DFT results

## hafnium tin selenide (HfSnSe4) (space group P-3m1), +1% biaxial strain in the (0001) plane
GW (G0W0 from PBE) results
computed band gap: 1.06 eV

## Y-Co compound YCo (space group Cmcm), -3% uniaxial strain along [100], other dimensions held
hybrid DFT (HSE06) results
density of electronic states g(E) within roughly 0.2 eV on either side of the Fermi level: 0.454 states/eV per atom
average Fermi velocity: 4.225 10⁵ m/s

## C9H8BrNO2 (space group P-1), at 8 GPa
r²SCAN+D3(BJ) results
hole eff. mass (directional harmonic avg.): 0.723 m_e

## Ta-Re-Mo compound Ta2Re4Mo (space group C2/m)
optB86b-vdW results
heat of formation: -0.09 eV/atom